First-principles data

tau-boride Ni21B6Sb2 by r²SCAN => bulk modulus 233 GPa
Mo3Fe3C (No. 227) by r²SCAN => bulk modulus 229 GPa
Y4As3 (R-3m) by r²SCAN => bulk modulus 65 GPa
Hf2V2C3 (C2/m) by r²SCAN => bulk modulus 215 GPa
Ra5Ta4O15 (No. 164) by r²SCAN => bulk modulus 119 GPa
Mg4Ti5NbO16 (No. 1) by r²SCAN => bulk modulus 136 GPa
Cu3NbTe4 (No. 121) by r2SCAN+rVV10 => bulk modulus 61 GPa
CeSiO (No. 63) by r²SCAN => bulk modulus 65 GPa